DFT results

Task: estimate the optB86b-vdW result for Sn substituting for Sb (site 1 of 2) in Ca8BiSb5 (space group I-4) (1 in 10).
Answer: density of states within about 0.4 eV of the Fermi energy 0.547 states/eV per atom

Q: What does r²SCAN give for a neutral Pd-on-Fe antisite (Pd_Fe) in Fe₄Pt₃Pd (space group P4/mmm) (supercell of 32 atoms)?
A: The density of states within about 0.4 eV of the Fermi energy is 0.615 states/eV per atom, the spin polarization ratio near the Fermi energy is -55.17 %, the net μ_spin per cell is 54.3 μB and the maximum site-projected spin moment is 3.362 μB.